Computed values

Crystal & System & Functional & Remark & Result \\
\hline
InGaZnO$_{4}$ (amorphous, low density, 4.75 g/cm³) & interstitial H (charge 0; as H on metal; nearest metals Zn at 1.6 Å, Ga at 3.5 Å, Ga at 4.1 Å, Ga at 4.2 Å and In at 4.4 Å) & LAK on r²SCAN geometries & not checked against measurements; a learned potential made the glass; this form is never the stable one in HSE06 & standard deviation of the whole ESR pattern from In, Ga and H hyperfine splittings 14.3 mT; standard deviation of the whole ESR pattern from In, Ga and H hyperfine splittings (without the nucleus that adds most) 8.3 mT; participation ratio of the spin (as a share of a cell of about 170 atoms) 0.036 \\
polar o-ZrO$_{2}$ with 6.25% of the cations replaced by Nd and 1.56% of the O sites left vacant as compensation & coherently strained (001) film, +2% biaxial, disorder represented by one Zr$_{30}$Nd$_{2}$O$_{63}$ quasirandom cell, single ferroelectric domain, 1-axis long, 3-axis parallel to the fluorite-referenced polarization & r2SCAN meta-GGA & not checked against measurements & piezoelectric constant e33 -2.16 C/m²; piezoelectric constant e31 -3.42 C/m²; piezoelectric constant e32 -2.30 C/m²; piezoelectric constant e15 -0.67 C/m²; piezoelectric constant e24 0.45 C/m² \\
threefold-coordinated Si atom bonded to two N and one O, close to the Si$_{4}$O$_{5}$N$_{2}$/Si(001) interface & 4.1 Å into the amorphous Si4O5N2 from interface 1, total charge 0, reaction: Si-Cl + H2O → Si-OH + HCl & r2SCAN meta-GGA & one path at one site in one model; an end point may not be fully relaxed; the path dips below its start; only H's modes are counted, with one too many at the saddle; not checked against measurements & zero-point correction to the forward barrier (with hydrogen) -0.040 eV; zero-point correction to the forward barrier (with deuterium) -0.028 eV; zero-point correction to the reverse barrier (with hydrogen) 0.056 eV; zero-point correction to the reverse barrier (with deuterium) 0.039 eV; zero-point correction to the reaction energy (with hydrogen) -0.095 eV; zero-point correction to the reaction energy (with deuterium) -0.067 eV \\
Mo(CO)2(PH3)⁻(g) → Mo(CO)2⁻(g) + PH3(g) & - & ωB97M-V//ωB97X-D3(BJ) & not checked against measurements & dissociation energy at 0 K 1.48 eV \\
amorphous indium-gallium oxide (3:1 In:Ga) & O atom (bonded to 3 In and 1 Ga; 3.69 Å from the defect) at interstitial H (charge +1; as a hydroxyl; nearest metals Ga at 2.4 Å, In at 2.5 Å, Ga at 2.5 Å, In at 2.5 Å and In at 2.6 Å) & LAK on r²SCAN geometries & such values missed their lab check; a learned potential made the glass; the structure isn't a minimum in HSE06 & quadrupole coupling C_Q of ¹⁷O 2.67 MHz \\
bare tungsten(110) & reaction [C5H4N]* + MoO2Cl2 → Cl* + [C5H4N]MoO2Cl* at a full inhibitor layer of pyridine (bound by pyridine → C5H4N* + ½ H2; 4.7 per nm²), less one molecule per cell,, 1.48 nm² periodic slab, gas held at 10 Pa & transition-state theory on r²SCAN+rVV10 & not checked against measurements; from a constrained structure, not a true saddle; with estimated vibrations & log10 of the prefactor of the reaction from the adsorbed state in s⁻¹ (400 °C) 13.2; log10 of the rate constant of the reaction from the adsorbed state in s⁻¹ (400 °C) 12.2 \\
isolated neutral H–Zr atom pair & in the lowest electronic state located & scalar-relativistic r²SCAN & - & energy of the next electron configuration found above the lowest (0.6 Å apart) 0.32 eV; energy of the next electron configuration found above the lowest (0.7 Å apart) 0.10 eV; energy of the next electron configuration found above the lowest (0.8 Å apart) 0.06 eV; energy of the next electron configuration found above the lowest (0.9 Å apart) 0.14 eV; energy of the next electron configuration found above the lowest (1 Å apart) 0.11 eV; energy of the next electron configuration found above the lowest (1.1 Å apart) 0.04 eV \\
clean (110) surface of tantalum & surface Ta atom (bonded to 10 Ta, and to Cl and Al of the adsorbate; 0.1 Å above the adsorbate-free surface's top heavy atom) beside reacted AlCl3 (split into Al (on Ta) and 3 × Cl (on Ta)), adsorbate coverage of 0.81 per nm² & r²SCAN+rVV10 & other products may be lower & shortest bond length Ta-Ta 2.85 Å; longest bond length Ta-Ta 3.31 Å; bond length Ta-Cl (to the adsorbate) 2.72 Å; bond length Ta-Al (to the adsorbate) 2.75 Å \\
α-cristobalite SiO$_{2}$(101) with 4.9 single Si-OH groups per nm² & etch step (*O)3Si(CH3) + O(g) → (*O)3Si(CH2•) + OH(g) (O• taking H), in-plane supercell area: 1.63 nm2 & r²SCAN+rVV10 & this method missed its lab check on barriers; semilocal DFT tends to lower or remove radicals' barriers & activation barrier (from the adsorbed state) 0.09 eV; transition-state energy (relative to the separated reactants) -0.18 eV; reverse barrier (from the adsorbed products) 0.51 eV; overall barrier (largest rise from any state to a later one, desorption included) 0.53 eV \\
H-covered 4H-SiC(0001) with bilayer steps, apart from the reacting sites & reaction AlCl3(g) → AlCl2* + Cl* (dissociative adsorption) at two neighbouring atoms of a step's edge (bare C and bare C), 2.62 nm² simulation cell & ωB97M-V//r²SCAN+rVV10 & r2SCAN+rVV10 missed its lab check on barriers; a higher saddle may lie on the way; a spin crossing wasn't calculated; the saddle covers only a later part of the step & activation barrier (from the start of the path) 0.21 eV; transition-state energy (relative to the separated reactants) -2.11 eV; reverse barrier 0.07 eV \\
amorphous TiO$_{2}$ with 4.1×10¹⁴ OH/cm² & H2O adsorbed on a full inhibitor layer of butylphosphonic acid (bound by BuPO3H2 + OH* → PC4H10O3* + H2O; 3.4 per nm²), 1.46 nm² periodic slab model & transition-state theory on ωB97M-V//r²SCAN+rVV10 & r2SCAN+rVV10 missed its lab check on layers' densities and losses; one patch of a glass that a learned potential made & Arrhenius activation energy of molecular desorption (250 °C) 0.50 eV; log10 of the rate constant of molecular desorption in s⁻¹ (150 °C) 10.1; log10 of the rate constant of molecular desorption in s⁻¹ (250 °C) 11.2; log10 of the rate constant of molecular desorption in s⁻¹ (350 °C) 12.0; log10 of the rate constant of molecular desorption in s⁻¹ (450 °C) 12.5 \\
amorphous In-Ga-Zn oxide (In:Ga:Zn = 3:1:1) & O atom (neighbours Ga at 1.80 Å (which has 4 O), In at 2.06 Å (4 O), Zn at 2.06 Å (5 O); 3.22 Å from the defect) at an O vacancy (charge 0; the missing O was bonded to 3 In and 1 Ga; nearest metals Ga at 1.6 Å, In at 1.8 Å, In at 2.4 Å, In at 2.7 Å and In at 3.4 Å) & LAK ΔSCF on r²SCAN geometries & not checked against measurements; a learned potential made the glass & core-level O 1s binding-energy shift (relative to its element's mean in the defect-free film) -0.08 eV \\
m-Hf$_{0.5}$Zr$_{0.5}$O$_{2}$ ($\bar{1}$11) slab in vacuum (P21/c, 5 cation layers) & Hf planes alternating with Zr planes, no capping or adsorbates & r²SCAN+rVV10 & not checked against measurements & effective coordination number in cation layer 1 (counted from the surface, mean of both faces) 5.8; effective coordination number in cation layer 2 (counted from the surface, mean of both faces) 6.8; effective coordination number in cation layer 3 (counted from the surface, mean of both faces) 6.7 \\
N site occupied by O in a stack of amorphous HfO$_{2}$ between two TaN(001) contacts with an extra 4.8 O per nm² & d = 0.9 Å from the electrode's outermost plane, interface 1, 1 Hf + 5 Ta coordination, 8.0×10¹³ cm^-2 & r2SCAN meta-GGA & one site in one model; not checked against measurements & formation energy at the electrode's Fermi level (against O2 molecules and N2 molecules) -1.61 eV \\
surface reaction Pt(CH$_{3}$)(ads) + H(ads) → Pt(ads) + CH$_{4}$(ads) on Pt(111) & - & RPBE//rev-vdW-DF2 & the saddle is only one stage's, and another may be higher; DFT didn't follow the whole path & activation barrier from the separately adsorbed reactants 0.35 eV \\
gas-phase dissociative ionization e⁻ + AlH2(vinyl) → AlH(vinyl)⁺ + H + 2 e⁻ & - & B2GP-PLYP-D3(BJ)//ωB97X-D3(BJ) & not checked against measurements & thermochemical threshold energy at 0 K 10.14 eV \\
gas-phase dissociation SrCp2 → SrCp + Cp & - & B2GP-PLYP-D3(BJ)//ωB97X-D3(BJ) & not checked against measurements & bond dissociation energy at 0 K 3.93 eV \\
the gas-phase dissociative electron attachment e⁻ + c-C4F6 → C4F5 (SMILES F[C]1C(F)=C(F)C1(F)F) + F⁻ & parent molecule: hexafluorocyclobutene & B2GP-PLYP-D3(BJ)//ωB97X-D3(BJ) & not checked against measurements & thermochemical threshold energy at 0 K 1.56 eV \\
ZnMe2 adsorbed on bare α-Al2O3(0001) & coverage 0.73 per nm², reacted: split into ZnCH3 (on O) and CH3 (on Al), 1 Zn-C bond opened & HSE06-D3//r²SCAN+rVV10 & not checked against measurements; other products may be lower & reactive adsorption energy from the gas (negative if exothermic) -2.26 eV \\
ZB indium(III) arsenide & palladium substitutional on indium & r²SCAN+rVV10 & - & Bader charge of the Pd atom (defect charge 0) -0.09 e \\
polar orthorhombic (Pca21) ZrO$_{2}$ with Y on 6.25% of the cation sites and Nb on 6.25% of the cation sites & fully relaxed, one Zr$_{28}$Y$_{2}$Nb$_{2}$O$_{64}$ SQS, lowest unconstrained polarization switching pathway found for 32 f.u. & r²SCAN+rVV10 & not checked against measurements; its saddle is one of uniform reversal & switching barrier 27.8 meV per formula unit \\
silver substituted on the Al sublattice at the symmetric (101)[010] tilt grain boundary in θ-CuAl$_{2}$ & GB solute coverage = 4.34 atoms nm⁻² & r2SCAN meta-GGA & a lower structure of the clean boundary exists & shortest Ag-Cu distance 2.57 Å; shortest Ag-Al distance 2.82 Å; Bader charge of the Ag solute -0.49 e; expansion normal to the boundary, relative to the clean one 0.10 Å \\
SiHOCH$_{3}$(ads) → SiOCH$_{3}$(ads) + H(ads) on Si-terminated TaSi$_{2}$(10$\bar{1}$2) & - & harmonic transition-state theory on RPBE//rev-vdW-DF2 & the surface itself rearranges & log10 of the forward rate constant in s⁻¹ (200 °C) 13.0; log10 of the forward rate constant in s⁻¹ (300 °C) 13.1; log10 of the forward rate constant in s⁻¹ (400 °C) 13.1 \\
clean (111) surface of copper & C atom (in CO; bonded to O, and to 3 Cu of the surface) of reacted tricarbonyl(1,3-cyclohexadiene)ruthenium (split into C8H8O2Ru (on Cu) and CO (on Cu)), adsorbate coverage of 1.14 per nm² & r²SCAN ΔSCF on r²SCAN+rVV10 geometries & its lab check passed, but had no case like this; other products may be lower & core-level C 1s binding energy (from the Fermi level, calibrated to one measured line) 285.63 eV \\